First-principles data

Within ωB97M-V//ωB97X-D3(BJ), gaseous InHEt (name: ethylhydridoindium) is found to have a change in cation energy upon geometry optimization from the neutral structure of -1.00 eV and a ΔE_relax (anion, neutral geometry → anion geometry) of -0.39 eV.
Within ωB97M-V//ωB97X-D3(BJ), gaseous Mo(CO)5 (name: pentacarbonylmolybdenum) is found to have a change in cation energy upon geometry optimization from the neutral structure of -0.32 eV and a ΔE_relax (anion, neutral geometry → anion geometry) of -0.15 eV.
Within ωB97M-V//ωB97X-D3(BJ), gaseous InH2(tBu) (name: (tert-butyl)dihydridoindium) is found to have a change in cation energy upon geometry optimization from the neutral structure of -0.99 eV and a ΔE_relax (anion, neutral geometry → anion geometry) of -0.38 eV.
gaseous AlMe2(OSiMe3) (name: dimethyl(trimethylsiloxo)aluminium) was studied in ωB97M-V//ωB97X-D3(BJ), where its change in cation energy upon geometry optimization from the neutral structure equals -0.63 eV.
gaseous ZrCl3(Me-amd) (name: trichloro(N,N'-dimethylacetamidinato)zirconium) was studied in ωB97M-V//ωB97X-D3(BJ), where its change in cation energy upon geometry optimization from the neutral structure equals -0.41 eV and its ΔE_relax (anion, neutral geometry → anion geometry) equals -0.39 eV.
gaseous Rh(EtCp)(C2H4) (name: (ethylcyclopentadienyl)(ethylene)rhodium) was studied in ωB97M-V//ωB97X-D3(BJ), where its change in cation energy upon geometry optimization from the neutral structure equals -0.39 eV and its ΔE_relax (anion, neutral geometry → anion geometry) equals -0.38 eV.
gaseous ZnMeEt (name: ethyl(methyl)zinc) was studied in ωB97M-V//ωB97X-D3(BJ), where its change in cation energy upon geometry optimization from the neutral structure equals -0.50 eV.
gaseous Hf(NMe2)(OMe) (name: (dimethylamido)(methoxo)hafnium) was studied in ωB97M-V//ωB97X-D3(BJ), where its change in cation energy upon geometry optimization from the neutral structure equals -0.35 eV.
Within ωB97M-V//ωB97X-D3(BJ), gaseous Co(SiH3)(CO) (name: carbonyl(silyl)cobalt) (remark: spin-contaminated) is found to have a change in cation energy upon geometry optimization from the neutral structure of -1.20 eV and a ΔE_relax (anion, neutral geometry → anion geometry) of -0.33 eV.
Within ωB97M-V//ωB97X-D3(BJ), gaseous SiF2I (name: difluoroiodosilyl radical) is found to have a change in cation energy upon geometry optimization from the neutral structure of -1.20 eV and a ΔE_relax (anion, neutral geometry → anion geometry) of -0.95 eV.
Within ωB97M-V//ωB97X-D3(BJ), gaseous Mo(EtCp)H2 (name: (ethylcyclopentadienyl)dihydridomolybdenum) is found to have an energy of the rearranged cation relative to the cation at the neutral geometry of -1.32 eV.
gaseous H2CS (name: thioformaldehyde) was studied in ωB97M-V//ωB97X-D3(BJ), where its change in cation energy upon geometry optimization from the neutral structure equals -0.01 eV and its ΔE_relax (anion, neutral geometry → anion geometry) equals -0.19 eV.
Within ωB97M-V//ωB97X-D3(BJ), gaseous Nb(NH2)5 (name: pentaamidoniobium) is found to have a change in cation energy upon geometry optimization from the neutral structure of -0.99 eV.
Within ωB97M-V//ωB97X-D3(BJ), gaseous TiCl (name: titanium monochloride) is found to have a change in cation energy upon geometry optimization from the neutral structure of -0.05 eV and a ΔE_relax (anion, neutral geometry → anion geometry) of -0.05 eV.
Within ωB97M-V//ωB97X-D3(BJ), gaseous GaH3(OMe2) (name: (dimethyl ether)trihydridogallium) is found to have a change in cation energy upon geometry optimization from the neutral structure of -1.08 eV.
Within ωB97M-V//ωB97X-D3(BJ), gaseous In(SiH3)3 (name: tris(silyl)indium) is found to have a change in cation energy upon geometry optimization from the neutral structure of -0.91 eV and a ΔE_relax (anion, neutral geometry → anion geometry) of -0.28 eV.